First-principles data

(001)-oriented MoUC₂ surface (Pnma), 11.0 Å slab
functional: PBEsol+D3(BJ)-ATM+SOC
remark: doubtful: it includes the strain energy of another functional's geometry
surface energy: 3.9 J/m2

BaMg2InGa (I4mm)
functional: MS-PBEl
density of states within about 0.4 eV of the Fermi level: 0.510 states/eV per atom

YSI, bromine at the sulfur position (Br_S) in a sheet, 1 out of 12
functional: DFT-r2SCAN
lattice constant a: 4.190 Å
lattice constant b: 5.405 Å
height between the outermost atoms: 6.650 Å
mean distance from the doped site to its 4 nearest neighbours: 2.964 Å
change in area per atom: 1.058 %

Cu₅Pt₂ (C2/c)
functional: DFT-PBEsol
remark: without LO-TO splitting
highest zone-center phonon frequency: 242 cm-1

BeZn4S5 (R3m)
functional: DFT-PBEsol
calculated smallest direct gap: 2.425 eV

Sc₂SbBi (P6₃/mmc), phosphorus at the antimony position (P_Sb), 12.5% P doping
functional: HSE03
density of states within about 0.4 eV of the Fermi level: 0.171 states/eV per atom

CoTaGe (F-43m), iridium at the cobalt position (Ir_Co), 1 out of 8
functional: DFT-HSE06
substitution energy: -0.8 eV

FeCo (P4mm)
functional: PBEsol+DMFT
largest lasting moment of a d shell in the paramagnet: 2.266 μB
largest instantaneous moment of a d shell: 2.588 μB

(110)-oriented Heusler InCu₂Zr surface, 6.7 Å slab
functional: DFT-r2SCAN
work function: 4.5 eV

Pb₂GeBr₆ (P-31m)
functional: rVV10
mean electron effective mass: 0.36 m_e

ordered In₀.₆Ga₀.₄Te (C2/m), neutral tellurium-on-gallium antisite defect (Te_Ga), 30-atom supercell
functional: DFT-PBEsol
density of states within about 0.4 eV of the Fermi level: 0.425 states/eV per atom

ThS₂ (thorium(IV) sulfide) (Fm-3m), (110) slab, 11.7 Å slab
functional: DFT-PBEsol
ionization energy: 4.7 eV

Ga₂In₄P₃As₃ (P-4m2), neutral indium-on-arsenic antisite defect (In_As) (next to 4 Ga), 24-atom supercell
functional: DFT-r2SCAN
mean outward shift of the defect site's first shell of neighbours: 0.133 Å
largest shift of a host atom: 0.140 Å

Al₃Ru₅Ta₂ (P-1), neutral ruthenium vacancy (V_Ru) (site 2 of 3), 30-atom supercell
functional: DFT-r2SCAN
density of states within about 0.4 eV of the Fermi level: 0.419 states/eV per atom

MgZn5Se4Te2 (P31m)
functional: PET-OMAD-S (machine-learned potential)
shear modulus (Hill average): 22.27 GPa
Young's modulus (Hill average): 58.79 GPa
elastic constant C11: 86.13 GPa
elastic constant C12: 42.70 GPa
elastic constant C13: 32.96 GPa
elastic constant C33: 100.7 GPa

YGaSe2 (R-3m), (11-20) surface, 10.1 Å film
functional: DFT-HSE06
calculated smallest direct gap: 1.514 eV